{"formula": "Ti6C2N", "sg": "P42/mnm", "case": "(100) surface, 9.9 Å film", "xc": "HSE", "vacuum work function [eV]": 2.89}
{"formula": "LaTiGe (lanthanum titanium germanide)", "sg": "P4/nmm, No. 129", "case": "(100) surface plane, 6.2-Å-thick slab", "xc": "HSE12s", "remark": "doubtful", "vacuum work function [eV]": 3.28}
{"formula": "MgWRh₂ intermetallic", "sg": "P4/mmm, No. 123", "case": "(110) surface plane, 6.1-Å-thick slab", "xc": "r²SCAN+SOC", "vacuum work function [eV]": 4.41}
{"formula": "Sc₅Si₃ (scandium silicide)", "sg": "I4/mcm, No. 140", "case": "(101) surface plane, 9.5-Å-thick slab", "xc": "HSE", "vacuum work function [eV]": 3.44}
{"formula": "NbW6Mo5", "sg": "Immm", "case": "(001) surface, 20.1 Å film", "xc": "GGA-PBEsol", "vacuum work function [eV]": 4.73}
{"formula": "In₆Ga₂Bi intermetallic", "sg": "C2/m, No. 12", "case": "(100) surface plane, 9.6-Å-thick slab", "xc": "r²SCAN", "vacuum work function [eV]": 3.98}
{"formula": "SrCaSb (strontium calcium antimonide)", "sg": "I4/mmm, No. 139", "case": "(100) surface plane, 7.2-Å-thick slab", "xc": "TASK", "vacuum work function [eV]": 2.47}
{"formula": "HfPdCu", "sg": "I4mm", "case": "(110) surface, 14.3 Å film", "xc": "HISS", "vacuum work function [eV]": 4.43}
{"formula": "YAuSi (yttrium gold silicide)", "sg": "Pnma, No. 62", "case": "(001) surface plane, 11.6-Å-thick slab", "xc": "HSE", "vacuum work function [eV]": 3.06}
{"formula": "ScCuB (scandium copper boride)", "sg": "Cmcm, No. 63", "case": "(100) surface plane, 3.4-Å-thick slab", "xc": "GAM", "vacuum work function [eV]": 3.17}
{"formula": "TaNb₇ intermetallic", "sg": "I4/mmm, No. 139", "case": "(100) surface plane, 11.6-Å-thick slab", "xc": "r²SCAN+SOC", "vacuum work function [eV]": 4.62}
{"formula": "CuIn", "sg": "P6/mmm", "case": "(10-10) surface, 15.3 Å film", "xc": "BEEF-vdW", "vacuum work function [eV]": 4.44}
{"formula": "Ba4PdCuZn2", "sg": "P-6m2", "case": "(11-20) surface, 11.2 Å film", "xc": "HSE", "vacuum work function [eV]": 2.52}
{"formula": "Ir₂CoGe₄ (iridium cobalt germanide)", "case": "(110)-oriented slab, thickness ≈ 10 Å, indices referred to the ordered cell, Al substituted for the outermost Ge", "xc": "GGA-PBEsol", "vacuum work function [eV]": 4.52}
{"formula": "W₄Mo₄Cr intermetallic", "sg": "Fmmm, No. 69", "case": "(100) surface plane, 8.8-Å-thick slab", "xc": "r²SCAN", "vacuum work function [eV]": 4.77}
{"formula": "ScNiAl", "sg": "P-62m", "case": "(10-10) surface, 17.7 Å film", "xc": "OFR2", "vacuum work function [eV]": 3.54}
{"formula": "Mg₃Sc₄Cu intermetallic", "sg": "P4/mmm, No. 123", "case": "(110) surface plane, 4.6-Å-thick slab", "xc": "r²SCAN", "vacuum work function [eV]": 3.50}
{"formula": "MgHfSn2", "sg": "R-3m", "case": "(10-10) surface, 8.6 Å film", "xc": "r²SCAN+SOC", "vacuum work function [eV]": 3.83}
{"formula": "VRh₂Ga intermetallic", "sg": "I4/mmm, No. 139", "case": "(100) surface plane, 7.8-Å-thick slab", "xc": "GGA-PBEsol", "vacuum work function [eV]": 4.71}
{"formula": "Si₃CSn₂(010) slab", "sg": "Cm, No. 8", "case": "7.7-Å-thick slab", "xc": "r²SCAN+SOC", "vacuum work function [eV]": 4.73}
{"formula": "Rb₂Li₂PbO₄ (rubidium lithium lead oxide)", "sg": "C2/m, No. 12", "case": "(010) surface plane, 5.1-Å-thick slab", "xc": "LDA", "vacuum work function [eV]": 3.93}
{"formula": "InSbSe2", "sg": "R-3m", "case": "(11-20) surface, 6.2 Å film", "xc": "HSE", "vacuum work function [eV]": 3.91}
{"formula": "Ti6CN3", "sg": "P21/m", "case": "(100) surface, 8.0 Å film", "xc": "LDA", "vacuum work function [eV]": 3.21}
{"formula": "Zr₂TaSnSe₈ (zirconium tantalum tin selenide)", "case": "neutral selenium vacancy (V(Se)) (site 4 of 8) in a sheet, 36-atom simulation cell", "xc": "GGA-PBEsol", "remark": "doubtful", "vacuum work function [eV]": 5.12}
{"formula": "MgYSc₂Zn₄ intermetallic", "sg": "R3̄m, No. 166", "case": "(101̄0) surface plane, 5.4-Å-thick slab", "xc": "HSE", "vacuum work function [eV]": 3.31}
{"formula": "Pt3Ag7", "sg": "Pmm2", "case": "(110) surface, 6.9 Å film", "xc": "GGA-PBEsol", "vacuum work function [eV]": 4.98}
{"formula": "Sb₄SeTe₅(100) slab", "sg": "Imm2, No. 44", "case": "4.3-Å-thick slab", "xc": "r²SCAN+D4", "vacuum work function [eV]": 4.11}
{"formula": "Au5Cu", "case": "(100) film, about 10 Å thick", "xc": "WC", "vacuum work function [eV]": 4.79}
{"formula": "MnAl₆Si₂ (manganese aluminum silicide)", "sg": "P6̄2m, No. 189", "case": "(101̄0) surface plane, 11.8-Å-thick slab", "xc": "BEEF-vdW", "vacuum work function [eV]": 3.95}
{"formula": "Y₂Ag₂Sn intermetallic", "sg": "P4/mbm, No. 127", "case": "(100) surface plane, 7.6-Å-thick slab", "xc": "HSE", "vacuum work function [eV]": 3.21}
{"formula": "Pt₄Ni intermetallic", "sg": "I4/m, No. 87", "case": "(110) surface plane, 8.6-Å-thick slab", "xc": "BEEF-vdW", "remark": "doubtful", "vacuum work function [eV]": 5.62}
{"formula": "Mg₅Pd₆Sn intermetallic", "sg": "P2/m, No. 10", "case": "(001) surface plane, 13.2-Å-thick slab", "xc": "GGA-PBEsol", "vacuum work function [eV]": 4.20}